First-principles data

- bixbyite In2O3 (Ia-3), Mg on In's site next to Zn on In's site, charge -1, spin 1/2, on the In site with 6 O at a mean 2.18 Å and the In site with 6 O at a mean 2.19 Å, about C1 symmetry, nucleus: Mg with 6 O at 2.10 to 2.18 Å, part of the defect, 2.18 Å from the atom with the most spin: PBEsol on HSE06 geometries (remark: this charge is never the stable one; the isotropic part lacks core polarization) isotropic ²⁵Mg hyperfine coupling a 1.96 MHz, axial ²⁵Mg hyperfine coupling b (A∥ = a + 2b) -0.18 MHz
- MgO (Fm-3m), Al on Mg's site next to N on O's site, charge +1, spin 1/2, about C2v symmetry, nucleus: Mg with 5 O at 2.05 to 2.13 Å and 1 N at 2.16 Å, 2.16 Å from the atom with the most spin, mean of 4 alike: r2SCAN on HSE06 geometries (remark: the isotropic part lacks core polarization) isotropic ²⁵Mg hyperfine coupling a -0.25 MHz, axial ²⁵Mg hyperfine coupling b (A∥ = a + 2b) -1.03 MHz
- cubic boron nitride, magnesium substituting for boron neighboring a missing boron atom, charge -1, spin 1/2, about C1 symmetry, nucleus: Mg with 4 N at 1.86 to 1.97 Å, part of the defect, 2.81 Å from the atom with the most spin: DD-PBE0 on HSE06 geometries (remark: the ground state is unsure; the isotropic part lacks core polarization) isotropic ²⁵Mg hyperfine coupling a 0.04 MHz, axial ²⁵Mg hyperfine coupling b (A∥ = a + 2b) -0.12 MHz
- alpha-quartz silicon dioxide, magnesium substituting for silicon neighboring the sodium interstitial, charge 0, spin 1/2, about C1 symmetry, nucleus: Mg with 4 O at 1.82 to 1.97 Å, part of the defect, 1.97 Å from the atom with the most spin: PBEsol on HSE06 geometries (remark: the isotropic part lacks core polarization) isotropic ²⁵Mg hyperfine coupling a 3.24 MHz, axial ²⁵Mg hyperfine coupling b (A∥ = a + 2b) 0.16 MHz
- beta-gallium(III) oxide, carbon substituting for oxygen neighboring magnesium substituting for gallium, charge +2, spin 1/2, on the O site with 3 Ga at a mean 1.91 Å and the Ga site with 6 O at a mean 2.00 Å, about C1 symmetry, nucleus: Mg with 5 O at 1.95 to 2.11 Å, part of the defect, 3.64 Å from the atom with the most spin: DFT-HSE06 (remark: the isotropic part lacks core polarization) isotropic ²⁵Mg hyperfine coupling a -0.03 MHz, axial ²⁵Mg hyperfine coupling b (A∥ = a + 2b) -0.14 MHz
- carbon (C) (Fd-3m), substitutional germanium dopant neighboring a substitutional magnesium dopant, charge -1, spin 1/2, about Cs symmetry, nucleus: Mg with 9 C at 1.81 to 2.22 Å and 1 Ge at 2.25 Å, part of the defect, 1.81 Å from the atom with the most spin: DD-PBE0 on HSE06 geometries (remark: the isotropic part lacks core polarization) isotropic ²⁵Mg hyperfine coupling a 4.49 MHz, axial ²⁵Mg hyperfine coupling b (A∥ = a + 2b) -1.82 MHz
- monoclinic zirconium dioxide (P2₁/c), fluorine substituting for oxygen neighboring magnesium substituting for zirconium, charge 0, spin 1/2, on the O site with 3 Zr at a mean 2.09 Å, about C1 symmetry, nucleus: Mg with 1 F at 2.06 Å and 6 O at 2.14 to 2.45 Å, part of the defect, 2.18 Å from the atom with the most spin: DD-PBE0 on HSE06 geometries (remark: this charge is never the stable one; the isotropic part lacks core polarization) isotropic ²⁵Mg hyperfine coupling a 2.12 MHz, axial ²⁵Mg hyperfine coupling b (A∥ = a + 2b) -0.27 MHz